| Formula | Space group | Functional | Result |
|---|---|---|---|
| Ba₉Bi₃N₂ | P3̄m1, trigonal | r2SCAN+rVV10 | ρλ figure of merit along the worst transport axis 40.5 ×10⁻¹⁶ Ω m²; current spin polarization -2 % |
| V₆WAl | Amm2, orthorhombic | r²SCAN | ρλ figure of merit along the worst transport axis 15.8 ×10⁻¹⁶ Ω m²; current spin polarization 6 % |
| LaPd₂Pt₃ | P6/mmm, hexagonal | r²SCAN | ρλ figure of merit along the worst transport axis 14.4 ×10⁻¹⁶ Ω m² |
| Pd₈TeSe₂ | C2/m, monoclinic | r²SCAN | ρλ figure of merit along the worst transport axis 20.5 ×10⁻¹⁶ Ω m² |